RPBE ΔSCF on r2SCAN+rVV10 geometries predicts that a surface Ti atom (bonded to 5 N, and to Br of the adsorbate; 0.1 Å above the adsorbate-free surface's top heavy atom; one of 2 alike) beside reacted Br2 (split into 2 × Br (on Ti)) on pristine TiN(100) (areal coverage of 0.86 per square nanometer) (remark: its lab check passed, but had no case like this; its calibration, in a metal, may not carry over; other products may be lower) has a Ti 2p3/2 binding energy (referenced to the Fermi level, calibrated to one measured line) of 455.16 eV.